First-principles data

[ωB97M-V/SMD//B3LYP-D4] Ge(GeH3)2(SiH3)-H + H2O2 reaction (aqueous Ge-H oxidation, cluster model of SiGe), 3 further explicit waters, etchant at 1 mol/L, one-step oxidation (remark: this method missed its lab check; probably too high, as this functional overestimates saddles with a long O-O bond): electronic energy of the transition state relative to the separated reactants (Ge-O forms, H-O forms, Ge-H breaks, O-O breaks and 4 H transfers) = 111.3 kJ/mol
[HSE06-D3(BJ)//r2SCAN+rVV10] Si(111) with a single hydrogen atom chemisorbed on each first-layer silicon atom, etch step (*Si)3Si• + COF2(g) → (*Si)3SiF + COF(g) (the dangling bond taking F from COF2), 1.15 nm² cell (remark: this method missed its lab check on barriers; a lower path may exist; semilocal DFT tends to lower or remove radicals' barriers): activation energy from the adsorbed state = 1.37 eV, ΔE‡ measured from the separated reactants = 1.18 eV, ΔE‡_rev (adsorbed products → TS) = 1.69 eV, effective activation energy Ea,eff (largest rise from any state to any subsequent state, desorption included) = 1.37 eV
[HSE06-D3(BJ)//r2SCAN+rVV10] α-cristobalite SiO2(101) with 4.9 single silanols per nm², reaction O-Hf(NEtMe)3* → O-Hf(NEtMe)(NMeCHMe)* + HNEtMe (hydrogen transfer between ligands; following O-H* + Hf(NEtMe)4 → O-Hf(NEtMe)3* + HNEtMe; the grafted Hf is bonded to one O and one OH of the surface), 1.63 nm² cell (remark: not checked against measurements): E_act = 1.45 eV
[r2SCAN] amorphous InGaZnO4 (a-InGaZnO4), Zn atom (bonded to 5 O at 1.95 to 2.37 Å), defect-free, quenched sample 7 (remark: such values missed their lab check; a learned potential made the glass; the sign means little, as η is near 1): zinc-67 quadrupolar coupling C_Q = 13.4 MHz, ηQ = 0.91
[HSE06-D3//r2SCAN+rVV10] SiH3(NMe2) adsorbed on fluorinated monoclinic HfO2(001), with 7.6 bridging F per nm², coverage 0.95 per nm², intact (remark: not checked against measurements; one of several forms of this termination; the surface is metastable, as it has a lower form; at best metastable, as a reacted form is lower in r2SCAN+rVV10): ΔE_ads (negative means binding) = -1.35 eV
[r2SCAN+rVV10 with PBEsol's Born charges and ε∞] rutile cell of 8 TiO2 formula units with 2 Ti replaced with Y and 1 O atom removed, lowest arrangement found, (110) film clamped to the lattice of MoO2, space group P1, the ideal rutile cell's axes a ≤ b, single domain at 0 K and fixed strain (remark: this method missed its lab check; the rutile cell is partly reconstructed; functionals give different space groups; for one orientation of the dopants; undoped rutile TiO2 comes out much too soft): out-of-plane dielectric constant between fields of ±1 MV/cm = 12.7, out-of-plane induced polarization at 1 MV/cm (stiffer sense) = 1.04 μC/cm2, stored energy density at an out-of-plane field of 1 MV/cm in the stiffer direction = 0.51 J/cm³
[r2SCAN+rVV10//rev-vdW-DF2] CH3CH2OH* → CH2CH2OH* + H* on EtCp-precovered Ru(0001) (1.9 EtCp/nm²), 1.59 nm² cell (remark: the same calculation in rev-vdW-DF2 missed its lab check on clean surfaces' barriers): activation barrier relative to the adsorbed reactant = 0.84 eV, activation barrier for the back reaction starting from separately adsorbed products = 1.13 eV
[PBE0-D3(BJ)//ωB97X-D3(BJ)] the gas-phase dissociative electron attachment e⁻ + MoCl3I → MoCl2I⁻ + Cl (remark: not checked against measurements): thermodynamic threshold (T = 0 K) = 0.89 eV
[LDA + Landauer transport] Mn at the Σ3 (111)[1-10] symmetric tilt grain boundary in bcc Mo, substituting for Mo, 1.45 solute atoms per nm² (remark: the same calculation in r2SCAN missed its lab check on pure metals' clean boundaries; what a magnetic solute adds depends strongly on the functional; the functionals differ on the solute's moment; may not be converged; its magnetic state is unsure): spin-up areal resistance = 1.51 fΩ m², specific resistance for spin-down electrons = 1.51 fΩ m²
[r2SCAN] 4H-SiC (P63mc) with Ge on 2.08% of the Si sites (1.0×10²¹ cm⁻³), periodic array of neutral dopants, site beside 4 C (hexagonal), at the undoped r2SCAN lattice, site symmetry 3m, no spin-orbit coupling (remark: not checked against measurements; another form is close in energy, and other methods may prefer it): electron–dopant scattering potential (rms matrix element × cell volume) for states 1.18 Å⁻¹ apart and 0.00 eV from the band edge = 10 eV Å³
[RPBE//rev-vdW-DF2] the reaction Mo((CH3)3CNH)((CH3)3CN)(NH3)* → Mo((CH3)3CN)2(NH3)* + H* on Mo/N-terminated β-Mo2N(001) (remark: the program warned about an electronic state; the barrier may be too low, as DFT didn't follow the whole path): activation barrier relative to the adsorbed reactant = 1.09 eV
[r2SCAN] monoclinic Hf0.5Zr0.5O2, space group P21/c, with Ce substituted on 9.38% of the cation sublattice, stress-free, one quasi-random Zr15Hf14Ce3O64 cell: shortest cell edge in the pseudocubic setting = 5.184 Å, intermediate-length cell edge in the pseudocubic setting = 5.224 Å, max(apc, bpc, cpc) = 5.365 Å